Computed values

At the DFT-PBE level, a two-dimensional (2D) nanosheet of AgP2BiS6 (at the lattice parameters of AgP2BiSe6) (remark: doubtful: a control may not isolate what it is meant to, or may not be quite as described) shows a valence band maximum below the vacuum level of 6.6 eV.
At the DFT-PBE level, a two-dimensional (2D) nanosheet of ReVS4 shows a valence band maximum below the vacuum level of 5.6 eV.
At the WC level, a two-dimensional (2D) nanosheet of BiSb3Se6 (biaxially strained in plane by +2.25%) shows a valence band maximum below the vacuum level of 5.8 eV.
According to revTPSS, a sheet of ZrSSe has a valence band maximum below the vacuum level of 5.9 eV.
At the PBE0@PBE level, a sheet of Mo3S4Te2 (remark: doubtful) shows a valence band maximum below the vacuum level of 5.4 eV.
According to WC, a two-dimensional (2D) nanosheet of BiSbSe3 has a valence band maximum below the vacuum level of 5.7 eV.
According to vdW-DF-cx, a sheet of W3Se5Te (remark: doubtful) has a valence band maximum below the vacuum level of 5.0 eV.
According to DFT-PBEsol, a two-dimensional (2D) nanosheet of MoSe2 has a valence band maximum below the vacuum level of 5.4 eV.
According to rSCAN, a two-dimensional (2D) nanosheet of CrPS4 has a valence band maximum below the vacuum level of 6.2 eV.
According to PBEsol+U, a sheet of ZnSn3O4 (remark: doubtful) has a valence band maximum below the vacuum level of 5.4 eV.
According to DFT-HSE06, a two-dimensional (2D) nanosheet of ScSbSeTe2 (remark: doubtful) has a valence band maximum below the vacuum level of 5.5 eV.
According to DFT-r2SCAN, a sheet of SiP (-1% biaxial strain in its plane) has a valence band maximum below the vacuum level of 6.1 eV.
At the rSCAN level, a two-dimensional (2D) nanosheet of GeBi2SeTe3 (remark: doubtful) shows a valence band maximum below the vacuum level of 5.4 eV.
According to DFT (LDA), a sheet of Zr3S2Se4 (on the lattice of Sn3S2Se4) has a valence band maximum below the vacuum level of 5.9 eV.
According to DFT-PBEsol, a sheet of Sb2S3 has a valence band maximum below the vacuum level of 5.4 eV.
At the DFT-PBE level, a two-dimensional (2D) nanosheet of WPCl (biaxially strained in plane by +4%) (remark: doubtful) shows a valence band maximum below the vacuum level of 6.0 eV.
At the DFT-PBEsol level, a sheet of GeSe shows a valence band maximum below the vacuum level of 4.3 eV.
At the optB88-vdW level, a two-dimensional (2D) nanosheet of HfSeTe (biaxially strained in plane by +2.4%) shows a valence band maximum below the vacuum level of 5.1 eV.
According to DFT-r2SCAN, a two-dimensional (2D) nanosheet of W3MoSe6Te2 (uniaxially strained in-plane by +2%, normal to a shortest lattice vector) (remark: doubtful) has a valence band maximum below the vacuum level of 5.0 eV.
At the RPBE level, a two-dimensional (2D) nanosheet of BiOI shows a valence band maximum below the vacuum level of 6.2 eV.
At the PBE+SOC level, a sheet of InS (-1.5% uniaxial strain in its plane, at right angles to a shortest lattice vector) shows a valence band maximum below the vacuum level of 6.3 eV.
At the DFT-r2SCAN level, a sheet of SnHfS2Se2 shows a valence band maximum below the vacuum level of 6.3 eV.
According to DFT (LDA), a two-dimensional (2D) nanosheet of SnS2 has a valence band maximum below the vacuum level of 6.9 eV.
According to HSE06@PBE, a two-dimensional (2D) nanosheet of GaS has a valence band maximum below the vacuum level of 6.8 eV.